Calculated properties

crystal; space group; system; functional; remark; initial-state O 1s core-level shift (CLS) in binding energy vs. pristine bulk, mean over 2 atoms 1.1 Å from the defect centre [eV]; O 1s XPS binding energy shift from the pristine host (initial-state approximation, one atom 1.7 Å away from the defect center) [eV]; O 1s XPS binding energy shift from the pristine host (initial-state approximation, one atom 2.7 Å away from the defect center) [eV]; O 1s XPS binding energy shift from the pristine host (initial-state approximation, one atom 2.8 Å away from the defect center) [eV]; O 1s XPS binding energy shift from the pristine host (initial-state approximation, one atom 2.9 Å away from the defect center) [eV]; O 1s XPS binding energy shift from the pristine host (initial-state approximation, one atom 3.0 Å away from the defect center) [eV]
InGaZnO4; P2/m; interstitial H next to interstitial O, Ga and Zn ordered in rows, charge +1, on the O site with 1 Ga at 1.94 Å and 3 In at 2.21 to 2.23 Å; r2SCAN; such values missed their lab check; 1.87; 1.80; 0.25; 0.39; 0.33; 0.18